{"formula": "orthorhombic-phase Hf0.5Zr0.5O2 layer contacted on both sides by W(001), with oxygen added at 6.0 atoms nm⁻²", "case": "O atom (bonded to 2 Hf at 2.06 to 2.18 Å and 1 W at 2.09 Å; 2.0 Å from the defect's centre; 2.1 Å into the orthorhombic Hf0.5Zr0.5O2 from the electrode's outer plane that the polarization points away from) at an O vacancy (3.9 Å into the orthorhombic Hf0.5Zr0.5O2 from the electrode's outer plane that the polarization points away from) in a stack", "xc": "LAK ΔSCF on r²SCAN geometries", "remark": "atoms' shifts narrowly missed their lab check; one small model of the interface; the stack has a lower, rebuilt form; includes a wider rearrangement of the stack", "defect-induced shift in the O 1s binding energy of the same atom [eV]": 0.41}
{"formula": "cubic SnNi4Sc", "sg": "#216", "case": "cell and coordinates from the r²SCAN meta-GGA", "xc": "r²SCAN", "ρ₀λ product (constant mean free path approximation) [×10⁻¹⁶ Ω m²]": 14.9}
{"formula": "cubic zinc telluride", "sg": "#216", "case": "Fe substituting for Zn at an intrinsic stacking fault (ISF) on (111), in the q = +1 charge state", "xc": "r²SCAN", "remark": "not checked against measurements", "dopant segregation energy at the site closest to the fault plane, taken from the side of the polar fault with the lower dopant energy, negative values meaning segregation is favored [eV]": 0.000, "dopant segregation energy at the most favorable site near the fault, taken from the side of the polar fault with the lower dopant energy, negative values meaning segregation is favored [eV]": -0.007}
{"formula": "GaAs (F-43m) with Cd replacing 3.12% of the Ga atoms (6.9×10²⁰ cm⁻³)", "case": "periodic dopants in charge state q = 0, undoped lattice parameters from r2SCAN, w/o SOC", "xc": "TASK on r²SCAN geometries", "remark": "the same calculation in HSE06 missed its lab check", "calculated energy gap change of the dopant-free host with an equal number of holes in a homogeneous neutralizing background [eV]": 0.009, "shift of the absorption edge to higher energy in the dopant-free host with the same number of holes in jellium [eV]": 0.429, "optical effective mass m*_opt of the dopant-free host with as many holes and a uniform neutralizing background [m₀]": 0.402, "bare plasma frequency ωp of the pristine host at equal hole density in a uniform neutralising background [eV]": 1.54}
{"formula": "splitting of adsorbed cyclo[CH(SiH2)CHCHCHCH] into adsorbed Cp and adsorbed SiH2 on the Co/Si-terminated (100) facet of CoSi", "xc": "optB88-vdW//rev-vdW-DF2", "remark": "not checked against measurements", "ΔrE for separately adsorbed species [eV]": 0.38}
{"formula": "otherwise H-passivated 4H-SiC(000-1) surface with bilayer-high steps", "case": "reaction B(CH3)3(g) → B(CH3)2* + CH3* (dissociative adsorption) at two neighbouring atoms of a step's edge (bare Si and bare Si), 2.62 nm² simulation cell", "xc": "rev-vdW-DF2//r²SCAN+rVV10", "remark": "r2SCAN+rVV10 missed its lab check on barriers; a spin crossing wasn't calculated", "barrier height referenced to the adsorbed state [eV]": 0.30, "reverse activation energy [eV]": 1.50}
{"formula": "clean Mo(110) surface", "case": "reaction MoCl5 → MoCl4* + Cl* at a full inhibitor layer of tris(dimethylamino)(methyl)silane (bound by SiMe(NMe2)3 → SiC5H15N2* + C2H6N*; 1.3 per nm²), less one molecule per cell,, 10 Pa gas pressure, 1.54 nm² cell", "xc": "transition-state theory on r²SCAN+rVV10", "remark": "not checked against measurements; an upper limit; other bonds change too; with estimated vibrations", "log10(net TOF / s⁻¹) at 250 °C, without competing reactions": 4.1, "log10(net TOF / s⁻¹) at 400 °C, without competing reactions": 4.1, "log10(net TOF / s⁻¹) at 550 °C, without competing reactions": 4.0}
{"formula": "unsupported 5-cation-layer (111) slab cleaved from ferroelectric o-HfO2 (Pca21)", "case": "without surface passivation, polar axis along [001]", "xc": "one-shot HSE06 on r²SCAN+rVV10 orbitals and geometries", "remark": "not checked against measurements; includes the effect of the field from its faces' net charge", "surface excess energy per unit area relative to the parent crystal, averaged over both sides [J/m²]": 1.357, "energy above the bulk monoclinic (P21/c) polymorph [meV per cation]": 452.2}